Simulation summary

Sc3AlN (Pm-3m) | DFT (r2SCAN) (remark: without LO-TO splitting) | ω_max(Γ): 510 1/cm
Cd3Hg2S4Te (Imm2), at 4 GPa | DFT (PBEsol) (remark: without LO-TO splitting) | ω_max(Γ): 301 1/cm
Sr2AlTaO6 (P4/mmm) | DFT (PBEsol) (remark: without LO-TO splitting) | ω_max(Γ): 776 1/cm
LaIn2BiTe4 (P2/m, monoclinic), +3.6% biaxial strain in the (001) plane | DFT (r2SCAN) (remark: without LO-TO splitting) | ω_max(Γ): 123 1/cm
Pb4STe3 (C2/m, monoclinic) | PET-OMat-S (machine-learned potential) (remark: without LO-TO splitting) | ω_max(Γ): 148 1/cm
TaHfMoP3 (R3, rhombohedral) | PET-OMAD-S (machine-learned potential) (remark: without LO-TO splitting) | ω_max(Γ): 382 1/cm
Li2HgSnSeTe3 (Cm, monoclinic) | PET-OMat-S (machine-learned potential) (remark: without LO-TO splitting) | ω_max(Γ): 340 1/cm
Mo6IrCu (Pm-3, cubic) | MACE-MPA-0 (machine-learned potential) (remark: without LO-TO splitting) | ω_max(Γ): 176 1/cm
AgHg2AlSe3S (Cm, monoclinic) | DFT (r2SCAN) (remark: without LO-TO splitting) | ω_max(Γ): 406 1/cm
Ni2Si3 (P63/mmc) | DFT (r2SCAN) (remark: without LO-TO splitting) | ω_max(Γ): 384 1/cm
Ba2Te2SeS (P1, triclinic), -1.2% biaxial strain in the (001) plane | hybrid DFT (HSE06) (remark: without LO-TO splitting) | ω_max(Γ): 310 1/cm
RhCu5 (R32, rhombohedral) | PET-OMAD-S (machine-learned potential) (remark: without LO-TO splitting) | ω_max(Γ): 264 1/cm
PbNb2O6 (C2/m, monoclinic), +3% biaxial strain in the (001) plane, other dimensions held | DFT (r2SCAN) (remark: without LO-TO splitting) | ω_max(Γ): 824 1/cm
Fr2MgH4 (I4/mmm) | DFT (PBEsol) (remark: without LO-TO splitting) | ω_max(Γ): 1039 1/cm
KLi2F3 (Immm, orthorhombic), +1.6% biaxial strain in the (010) plane | DFT (PBEsol) (remark: without LO-TO splitting) | ω_max(Γ): 445 1/cm
KNaBa2Br6 (R3, rhombohedral) | MACE-MPA-0+D3(BJ) (machine-learned potential) (remark: without LO-TO splitting) | ω_max(Γ): 141 1/cm